DFT results

[LAK ΔSCF on r2SCAN geometries] amorphous InZnO_x (In/Zn = 1/5), Zn atom (neighbours O at 1.96, 1.96, 2.02 and 2.04 Å; nearest metal Zn at 3.10 Å; 2.66 Å from the defect) at interstitial H (charge +1; as a hydroxyl; nearest metals Zn at 2.4 Å, Zn at 2.4 Å, Zn at 2.5 Å, Zn at 2.6 Å and Zn at 2.7 Å) (remark: not checked against measurements; a learned potential made the glass; includes a lasting rearrangement of the glass; without the cell's charged background, about 0.2 eV higher per unit of positive charge): ΔEB(Zn 2p) with respect to the pristine-film Zn average = -0.37 eV
[LAK ΔSCF on r2SCAN geometries] amorphous In-Ga-Zn-O (In:Ga:Zn = 1:1:2), Zn atom (neighbours O at 1.93, 1.94 and 2.18 Å; H at 1.61 Å; nearest metal Ga at 2.93 Å; 1.61 Å from the defect) at two interstitial H from a split H2 (charge 0; as one H on metal and a hydroxyl; the metals nearest to either H are Zn at 1.6 Å, Zn at 2.5 Å, In at 2.6 Å, In at 2.6 Å and In at 2.8 Å) (remark: not checked against measurements; a learned potential made the glass): ΔEB(Zn 2p) with respect to the pristine-film Zn average = -0.22 eV
[LAK ΔSCF on r2SCAN geometries] amorphous In-Ga-Zn-O (In:Ga:Zn = 2:1:3), Zn atom (neighbours O at 1.96, 1.97 and 1.98 Å; H at 1.64 Å; nearest metal Zn at 2.73 Å; 1.64 Å from the defect) at an O vacancy holding two H (charge 0; as two H on metals; the missing O was bonded to 1 Ga and 3 Zn; nearest metals Zn at 1.9 Å, Zn at 2.0 Å, Zn at 2.5 Å, Ga at 3.2 Å and Zn at 3.3 Å) (remark: not checked against measurements; a learned potential made the glass): ΔEB(Zn 2p) with respect to the pristine-film Zn average = -0.19 eV
[LAK ΔSCF on r2SCAN geometries] amorphous InZnO_x (In/Zn = 1/2), Zn atom (with a share of the trapped electrons; neighbours O at 1.92 and 1.99 Å; nearest metal Zn at 2.43 Å; 4.69 Å from the defect) at interstitial H (charge -1; as a hydroxyl; nearest metals Zn at 2.5 Å, Zn at 2.5 Å, In at 2.7 Å, In at 2.9 Å and Zn at 3.0 Å) (remark: not checked against measurements; a learned potential made the glass; it may ionize in a larger cell; metals trap two of the electrons, and in HSE06 such forms are almost never as stable as charge +1; includes a lasting rearrangement of the glass; without the cell's charged background, about 0.2 eV higher per unit of positive charge): ΔEB(Zn 2p) with respect to the pristine-film Zn average = 0.35 eV
[LAK ΔSCF on r2SCAN geometries] amorphous GaZnO_x (Ga/Zn = 1/5), Zn atom (with a share of the trapped electrons; neighbours O at 1.99, 2.00 and 2.12 Å; nearest metal Ga at 2.43 Å; 2.71 Å from the defect) at interstitial H (charge -1; as a hydroxyl; nearest metals Zn at 2.4 Å, Zn at 2.6 Å, Zn at 2.7 Å, Zn at 2.7 Å and Zn at 2.7 Å) (remark: not checked against measurements; a learned potential made the glass; metals trap two of the electrons, and in HSE06 such forms are almost never as stable as charge +1; includes a lasting rearrangement of the glass; without the cell's charged background, about 0.2 eV higher per unit of positive charge): ΔEB(Zn 2p) with respect to the pristine-film Zn average = -0.12 eV
[r2SCAN ΔSCF] amorphous GaZnO_x (Ga/Zn = 1/1), Zn atom (neighbours O at 1.96, 2.01, 2.02 and 2.03 Å; nearest metal Zn at 2.80 Å; 1.61 Å from the defect) at an O vacancy (charge +2; the missing O was bonded to 2 Ga and 1 Zn; nearest metals Zn at 1.6 Å, Ga at 2.2 Å, Ga at 2.6 Å, Zn at 3.2 Å and Ga at 3.3 Å) (remark: not checked against measurements; a learned potential made the glass; includes a lasting rearrangement of the glass; without the cell's charged background, about 0.2 eV higher per unit of positive charge): ΔEB(Zn 2p) with respect to the pristine-film Zn average = 0.71 eV
[HSE06 ΔSCF on r2SCAN geometries] amorphous In-Ga-Zn-O (In:Ga:Zn = 5:1:3), nearest metal to an H on metal at an O vacancy holding one H (charge -1; with two electrons trapped on metals) (remark: not checked against measurements; a learned potential made the glass; without the cell's charged background, about 0.2 eV higher per unit of positive charge; most sites may ionize in a larger cell; most sites are probably less stable than at charge +1): mean Zn 2p binding-energy shift of the 7 sites coordinated by 3 O and 1 H, referenced to the mean for Zn in the defect-free film = -0.04 eV, mean Zn 2p binding-energy shift of the 3 sites coordinated by 4 O and 1 H, referenced to the mean for Zn in the defect-free film = -0.41 eV
[HSE06 ΔSCF on r2SCAN geometries] amorphous GaZnO_x (Ga/Zn = 1/2), Zn atom (with a share of the trapped electrons; neighbours O at 1.95, 1.95 and 2.02 Å; nearest metal Ga at 2.51 Å; 1.42 Å from the defect) at an O vacancy (charge 0; the missing O was bonded to 1 Ga and 3 Zn; nearest metals Zn at 1.4 Å, Ga at 1.7 Å, Zn at 1.9 Å, Zn at 2.4 Å and Zn at 3.4 Å) (remark: not checked against measurements; a learned potential made the glass): ΔEB(Zn 2p) with respect to the pristine-film Zn average = -0.42 eV